Calculated properties

Q: What does DFT (PBE) give for molybdenum trisulfide (MoS₃) (space group Pm3̄m)?
A: The ΔH_f is -0.01 eV per atom.
Experimentally, MoS3 (phase not stated) has a formation enthalpy of -61.2 kcal/mol (298 K).